Computed values

ScHf3N4 in Pm-3m by r²SCAN → mass density 11.52 g/cc, energy above the convex hull of competing phases 7 meV atom⁻¹, atomisation energy per atom 7.34 eV atom⁻¹, total DOS at the Fermi energy 0.25 per eV per atom
PbCu2CdTe2S2 in C2 by r2SCAN+rVV10 → mass density 6.15 g/cc, energy above the convex hull of competing phases 118 meV atom⁻¹, atomisation energy per atom 3.27 eV atom⁻¹, total DOS at the Fermi energy 0.16 per eV per atom